- In4GaPSb4 (Cm), neutral Sb vacancy (site 4 of 4), 30-atom cell: HSE06 calculated energy gap between occupied and unoccupied states 0.000 eV
- intermetallic SrMg₅Y₄ (P4/mmm), Hf(Y) (next to 8 Mg and 6 Y), 1 of 16 replaced: r2SCAN density of states N(E) averaged over approximately EF ± 0.4 eV 0.922 states/eV per atom
- Al₅P₃AsSb (R3m), O(P) (site 2 of 3), 1 of 12 replaced: SOGGA (remark: doubtful) net magnetic moment of the simulation cell (spin only) 0.334 μ_B, largest single-site spin moment (m_max) 0.036 μ_B
- yttrium scandium nitride (YSc₄N₅) (I4/m), (100) slab, film 7.2 angstroms in thickness: LDA ionisation energy 3.9 eV
- intermetallic SrIrIn₂, (001)-oriented slab, thickness ≈ 8 Å, Ga substituted for the outermost In: rMS-RPBEl density of states N(E) averaged over approximately EF ± 0.2 eV 0.453 states/eV per atom
- intermetallic TaNbW₆ (Cmmm), v(W)⁰ (site 1 of 3), 32-atom supercell, referenced to the pure elements: PBEsol E_form 3.8 eV
- SnGe₈Si₃ (Pm), v(Ge)⁰ (site 5 of 8), 24-atom supercell, referenced to the pure elements: PET-MAD-S 1.6 (machine-learned potential) (remark: doubtful: a label or description may not fit the structure that was computed) E_form 1.7 eV
- cesium potassium rubidium sulfide (Cs₃KRb₂S₆) (Imm2): MACE-MPA-0 (machine-learned potential) ΔHf -0.9 eV/atom
- Y₆LaSbO₁₂ (R3̄): SevenNet-0 (machine-learned potential) ΔHf -3.2 eV/atom
- strontium calcium gold phosphide (SrCaAuP) (Cm): HSE06 compression modulus 32 GPa
- ZrMo₂SiC₄ (P3m1): PBEsol density of states N(E) averaged over approximately EF ± 0.2 eV 0.336 states/eV per atom, GH 73.71 GPa, modulus of elasticity (Hill average) 197.3 GPa, elastic constant C11 348.9 GPa, elastic constant C12 221.5 GPa, elastic constant C13 104.1 GPa
- Ga4BAs5 (R3m), neutral Ga vacancy (site 1 of 4), 40-atom cell, from the pure elements: PET-OMat-S (machine-learned potential) E_form 2.4 eV
- SrY2Ni4Ga2 (C2/m), neutral Ni vacancy (8-fold site), 27-atom cell: PBEsol density of states N(E) averaged over approximately EF ± 0.4 eV 0.697 states/eV per atom
- La₆CO₅ (C2/m): MACE-MPA-0 (machine-learned potential) (remark: without LO-TO splitting) maximum zone-center phonon frequency (no LO-TO splitting) 327 1/cm
- In3Ga9Al12Ge2As22 (P1), close pair: r2SCAN d_min(Ge–Ge) 2.989 Å
- Pd8ON15 (P1), far pair: r²SCAN+rVV10 (remark: doubtful) energy change ΔE on forming the pair from isolated defects -0.049 eV
- CaPS₃ (P2₁/c): r²SCAN-L calculated largest gap near EF 3.338 eV, calculated energy gap between occupied and unoccupied states 3.338 eV
- magnesium gallium oxide (Mg₆GaO₈) (Fm3̄m), Mgᵢ⁰, 30-atom supercell, referenced to the pure elements: vdW-DF-C09 (remark: doubtful: it includes the strain energy of another functional's geometry) E_form -8.3 eV
- intermetallic Ir₃Pt (P4/mmm), v(Ir)⁰ (next to 12 Ir), supercell of 48 atoms: AM05 density of states N(E) averaged over approximately EF ± 0.4 eV 1.112 states/eV per atom
- cadmium mercury zinc sulfide (CdHgZn₄S₆) (P3m1), v(S)⁰ (site 1 of 6), 36-atom supercell, referenced to the pure elements: PBEsol E_form 0.9 eV
- GaSiTe₄ (I4̄), Br(Te), 1 of 20 replaced: SevenNet-l3i5 (machine-learned potential) ΔE_sub -0.9 eV
- potassium sodium tantalum oxide (KNaTa₂O₆) (Amm2), Ti(Ta), 1 of 6 replaced: HISS (remark: doubtful: the run may have ended in a false, metastable or unconverged electronic or spin state) calculated largest gap near EF 2.750 eV, calculated energy gap between occupied and unoccupied states 0.000 eV, largest single-site spin moment (m_max) 0.287 μ_B
- platinum bismuth telluride (Pt₂Bi₃Te) (P3̄), Se(Te), 1 of 6 replaced: HSE06 ΔE_sub 0.2 eV
- intermetallic CoPt₃ (R3̄m), (112̄0) slab, film 4.1 angstroms in thickness: SevenNet-0 (machine-learned potential) surface formation energy 2.0 J/m²
- CaY2ZrAs4 (P2/m), Se substituting for As (next to 1 Ca, 3 Y and 2 Zr), 1 in 16: r²SCAN+D3(BJ)-ATM density of states N(E) averaged over approximately EF ± 0.4 eV 0.146 states/eV per atom
- hafnium titanium carbide (Hf₅TiC₆) (P4/mmm), Zr(Hf) (site 3 of 3), 1 of 20 replaced: r2SCAN lattice constant a 3.257 Å, lattice constant c 13.77 Å, average distance from the dopant site to its 6 nearest neighbors 2.309 Å, per-atom volume change ΔV/V0 0.203 %
- mercury zinc sulfide (Hg₃Zn₄S₇) (I4̄m2), Cl(S) (site 2 of 4), 1 of 14 replaced: HSE06 calculated largest gap near EF 1.163 eV, calculated energy gap between occupied and unoccupied states 0.000 eV
- calcium nickel oxide (CaNiO₃) (R3̄c), Na(Ca), 1 of 8 replaced: LDA (remark: doubtful: it includes the strain energy of another functional's geometry) ΔE_sub 4.7 eV
- Sr2ZnTe2F2 (P-4m2), Cl substituting for F (site 2 of 2), 1 in 8: r2SCAN ΔE_sub 2.9 eV
- hafnium vanadium sulfide (Hf₃VS₈) (P2/m): r²SCAN+D3(BJ)-ATM density of states N(E) averaged over approximately EF ± 0.4 eV 0.237 states/eV per atom, spin polarization near the Fermi level 73.16 %, largest single-site spin moment (m_max) 1.230 μ_B
- zirconium rhodium germanide (Zr₄RhGe) (I422): SevenNet-0 (machine-learned potential) lowest zone-center optical phonon frequency (negative if imaginary) 56.82 1/cm
- AuCuSn2 (R-3), (11-20) surface, 11.0 Å film: HSE06 density of states N(E) averaged over approximately EF ± 0.2 eV 0.352 states/eV per atom